BiO(PO4) in P212121
functional: HSE
computed minimum direct band gap: 2.42 eV

Y<sub>2</sub>Rh<sub>3</sub>In in R-3m
functional: r²SCAN
formation enthalpy: -0.74 eV per atom

WRh in Pmma, (111) facet
functional: GGA-PBEsol
surface formation energy: 3.14 J m-2

La<sub>6</sub>UO<sub>12</sub> in R-3
functional: Boltzmann equation in r²SCAN
relative coherence contribution to the lattice thermal conductivity at 300 K (BTE, r2SCAN): 9.31 %
lattice thermal conductivity anisotropy ratio κ<sub>max</sub>/κ<sub>min</sub> at 300 K (BTE, r2SCAN): 1.21
r2SCAN BTE phonon thermal conductivity κ<sub>ph</sub> in the direction of poorest heat conduction at 300 K: 4.13 W/m·K
average phonon linewidth-to-frequency ratio at 300 K from the Boltzmann transport equation with r2SCAN: 2.36 %
lattice thermal conductivity (κ<sub>xx</sub> + κ<sub>yy</sub> + κ<sub>zz</sub>)/3 at 300 K (r2SCAN, BTE): 4.42 W/m·K